DFT results

| compound | symmetry | system | method | remark | result |
|---|---|---|---|---|---|
| Si(111), with one H on each top Si atom | - | etch step (*Si)GeHCl2 + H2O(g) → *SiH + GeHCl2(OH)(g) (H2O breaking the last Ge-Si back bond), 1.15 nm² cell | transition-state theory on HSE06-D3(BJ)//r2SCAN+rVV10 | r2SCAN+rVV10 missed its lab check on barriers | log10 of the rate of crossing the barrier in s⁻¹ (from the gas at 1 Torr, per free site, 25 °C) -28.8; log10 of the rate of crossing the barrier in s⁻¹ (from the gas at 1 Torr, per free site, 250 °C) -15.5; log10 of the rate of crossing the barrier in s⁻¹ (from the gas at 1 Torr, per free site, 600 °C) -8.3; log10 of the rate constant of crossing the barrier in s⁻¹ (from the adsorbed state, 25 °C) -23.3; log10 of the rate constant of crossing the barrier in s⁻¹ (from the adsorbed state, 250 °C) -8.8 |
| MoO₂Br₂ adsorbed on the Mo(110) surface precovered with 10.7 × 10^14 Si atoms/cm² | - | 1.12 nm² cell | r2SCAN+rVV10//rev-vdW-DF2 | the same calculation in rev-vdW-DF2 missed its lab check on clean surfaces; an adsorbed state may be short-lived; it may split as it lands | change in adsorption energy from the clean surface (positive if weaker) 3.16 eV |
| [Ga(HS)(H₂O)₅]²⁺ in aqueous solution | - | octahedral, singlet; ligand, in any protonation state: sulfide | ωB97M-V/SMD//B3LYP-D4 with no outer waters | - | HOMO energy -9.451 eV; LUMO energy (may be a diffuse state) 0.111 eV; continuum solvation energy -1012.7 kJ/mol; dipole moment (about the center of mass) 15.87 D |
| the gas-phase dissociative electron attachment e⁻ + Se(NMe2)(OH) → Se(NMe2) + OH⁻ | - | - | r2SCAN-D4//ωB97X-D3(BJ) | not checked against measurements | thermochemical threshold energy at 0 K 0.85 eV |
| (2×1)-reconstructed Si₀.₅Ge₀.₅(100) surface with each dimer atom terminated by one chlorine atom | - | etch step (*Ge)SiCl3 → *GeCl + SiCl2(g) (SiCl2 leaving; once the site has reacted with 2 HCl), at the Si that starts bonded to Cl at 2.03, Cl at 2.03, Cl at 2.04 and Ge at 2.43 Å, whose 2.03 Å bond breaks, whose 2.43 Å bond breaks, 1.22 nm² cell | HSE06-D3(BJ)//r2SCAN+rVV10 | includes the strain of a crowded layer; its k-points omit Γ, so the gap may be too wide; one random arrangement of the alloy | calculated gap of the thin slab with its surface states (before the step) 2.01 eV; highest occupied level of the slab (before the step, relative to vacuum) -6.57 eV; lowest unoccupied level of the slab (before the step, relative to vacuum) -4.56 eV; calculated gap of the thin slab with its surface states (at the transition state) 1.21 eV |
| SiCH₃* -> CH₃* + Si* on NbSi₂(10-12) with Si termination | - | - | harmonic transition-state theory on rev-vdW-DF2 | this method missed its lab check on barriers; the surface itself rearranges | log10 of the forward rate constant in s⁻¹ (200 °C) -5.0; log10 of the forward rate constant in s⁻¹ (300 °C) -1.9; log10 of the forward rate constant in s⁻¹ (400 °C) 0.2; log10 of the backward rate constant in s⁻¹ (300 °C, per site at unit coverages) 0.8 |
| GeF + OH dissociation channel of the isolated GeF(OH) molecule | - | - | B2GP-PLYP-D3(BJ)//ωB97X-D3(BJ) | not checked against measurements | bond dissociation energy at 0 K 4.62 eV |
| Ir₄Si₅ | #11 | r2SCAN structure, axes b < a < c | PBEsol + Boltzmann transport with a constant relaxation time | the same calculation in r2SCAN missed its lab check on Hall coefficients for a constant mean free path; so anisotropic that a polycrystal's value can lie far from the mean | ordinary weak-field Hall coefficient at 295 K (negative if electron-like) (averaged over directions) -5.69 ×10⁻¹⁰ m³/C |
| reaction Rh(CH2CHCHCH2)Cp(g) + 9 NH3(g) → Rh(s) + 9 HCN(g) + 29/2 H2(g) | - | - | RPBE//rev-vdW-DF2 | this method missed its lab check, putting depositions too far uphill | electronic reaction energy 17.03 eV; reaction free energy with each gas at 1 bar (200 °C) 5.10 eV; reaction free energy with each gas at 1 bar (300 °C) 3.31 eV; reaction free energy with each gas at 1 bar (400 °C) 1.47 eV |
| amorphous In-Ga-Zn-O (In:Ga:Zn = 1:2:1) | - | O atom (bonded to 3 In and 1 Zn at 2.05 to 2.26 Å), defect-free, quenched sample 3 | HSE06 on r2SCAN geometries | such values missed their lab check; a learned potential made the glass | quadrupole coupling C_Q of ¹⁷O -2.87 MHz |
| InGaZnO₄ (amorphous, quench rate = 3 K/ps) | - | O atom (bonded to 2 In, 1 Ga and 1 Zn at 1.89 to 2.25 Å), defect-free, quenched sample 8 | LAK on r2SCAN geometries | such values missed their lab check; a learned potential made the glass | quadrupole coupling C_Q of ¹⁷O 1.54 MHz |
| cyclo[C(CH₂CH₃)(SiCl₂)CHCHCHCH] on Ni-terminated δ-Ni₂Si(100) (axes b < a < c) | - | - | RPBE//rev-vdW-DF2 | the same calculation in rev-vdW-DF2 missed its lab check | formation energy (against CH4(g), SiH4(g), HCl(g) and H2(g)) 5.81 eV |
| bare C54-TiSi2(001) | - | surface Ti atom (bonded to 7 Si, and to O of the adsorbate; level with the adsorbate-free surface's top heavy atom; one of 2 alike) beside reacted H2O2 (split into OH (on Ti) and OH (on Si and Ti)), coverage 0.64 per nm² | r2SCAN ΔSCF on r2SCAN+rVV10 geometries | its lab check passed, but had no case like this; the thin slab distorts; the surface is metastable, as it has a lower form; other products may be lower | core-level Ti 2p3/2 binding-energy shift (relative to the substrate's own line) 0.70 eV; initial-state part of the Ti 2p3/2 shift (relative to the substrate's own line) 1.11 eV; final-state (screening) part of the Ti 2p3/2 shift (relative to the substrate's own line) -0.41 eV |
| the aqueous equilibrium [Hf(OH)4(H2O)2] + H2O2 ⇌ [Hf(HO2)(OH)3(H2O)2] + H2O | - | ligand, in any protonation state: peroxide | DLPNO-CCSD(T)/CBS//B3LYP-D4 plus ωB97M-V/SMD solvation with no outer waters | not checked against measurements, and ωB97M-V/SMD's mean absolute error on binding constants is 8.1 log units | log10 of the equilibrium constant at 25 °C 1.0 |
| bare Ru(0001) | - | Zr atom (bonded to 4 Cl, and to Ru of the surface) of intact adsorbed ZrCl4, coverage 0.99 per nm² | r2SCAN on r2SCAN+rVV10 geometries | - | Bader charge of Zr (ground state) 1.88 e; Bader charge of Zr (with the core hole, counting its charge) 1.58 e; adsorbate's gain of Bader electrons with the core hole (which overstates the charge transfer) 1.16 |
| SiOCH model surface of methylated a-SiO₂ (2.8 Si-CH₃/nm², 1.4 OH/nm²) | - | reaction O-H* + HfCp(NMe2)3 → O-Hf(NMe2)3* + CpH (HfCp(NMe2)3 = (cyclopentadienyl)tris(dimethylamido)hafnium), 1.45 nm² cell, gas at 10 Pa | transition-state theory on r2SCAN+rVV10 | this method missed its lab check on sticking probabilities; one patch of a glass that a learned potential made; the slab may have a lower form; with estimated vibrations | log10 of the net rate per site in s⁻¹, ignoring competing reactions (150 °C) -4.8; log10 of the net rate per site in s⁻¹, ignoring competing reactions (250 °C) -4.5; log10 of the net rate per site in s⁻¹, ignoring competing reactions (350 °C) -4.3; log10 of the net rate per site in s⁻¹, ignoring competing reactions (450 °C) -4.1 |
| MoPt | Pmma | r2SCAN structure, axes b < a < c | GGA-PBEsol | - | ballistic conductance per area (across the (111) plane) 0.884 ×10¹⁵ S/m² |
| rutile germanium(IV) oxide | - | substitutional arsenic on the germanium site, charge +1 | GGA-PBEsol | - | distance from As to O (the 4 nearest O) 1.85 Å; stretching force constant between As and O (the 4 nearest O) 8.0 eV/Å²; distance from As to O (the 5th to 6th nearest O) 1.88 Å; stretching force constant between As and O (the 5th to 6th nearest O) 4.9 eV/Å² |
| Ti_W in free-standing monolayer 2H-WS₂ | - | - | HSE06 hybrid DFT | - | most stable charge with Fermi level in mid gap -1 e; highest stable charge 0.00 e; lowest stable charge -2 e |
| slab model of the orthorhombic Pca21 ZrO₂ (001) surface (free-standing, 6 cation layers) | - | polar axis c, 1×2 cell, with 2 × (OH⁻ added on the positive face and H⁺ added on the negative face), doped with 1 Ge for Zr per 53 Å² cell, dopants in the outermost cation layer at the polarization's negative face | r2SCAN+rVV10 | not checked against measurements; sensitive to the arrangement of H | change on doping in the vacuum-level step (polarization's positive face minus polarization's negative face) -0.98 eV |
| neutral Ba atom interacting with a neutral Re atom in vacuum | - | lowest electronic state found, spin-unrestricted | scalar-relativistic r2SCAN | - | expectation value of S² (0.9 Å apart) 0.75; expectation value of S² (1 Å apart) 0.75; expectation value of S² (1.1 Å apart) 0.75; expectation value of S² (1.2 Å apart) 0.75; expectation value of S² (1.3 Å apart) 0.75; expectation value of S² (1.4 Å apart) 0.76 |
| gaseous Ta(NMe2)2⁻ | - | triplet, anion of: bis(dimethylamido)tantalum | PBE0-D3(BJ)//ωB97X-D3(BJ) | the singlet is spin-contaminated, so the true gap is probably about twice this | electronic energy of the singlet relative to the triplet 0.22 eV |
| (221)[1-10] STGB in rutile TiO₂ | - | - | r2SCAN meta-GGA | may depend on the cell's size | shortest O-O distance 2.46 Å; shortest O-Ti distance 1.76 Å; shortest Ti-Ti distance 2.76 Å |
| D022 Pd₃Ta | #139 | r2SCAN structure | LAK + Boltzmann transport with a constant mean free path | the same calculation in r2SCAN missed its lab check | ordinary weak-field Hall coefficient at 295 K (negative if electron-like) (field along a) 2.35 ×10⁻¹⁰ m³/C; ordinary weak-field Hall coefficient at 295 K (negative if electron-like) (field along c) 1.68 ×10⁻¹⁰ m³/C; ordinary weak-field Hall coefficient at 295 K (negative if electron-like) (averaged over directions) 2.12 ×10⁻¹⁰ m³/C |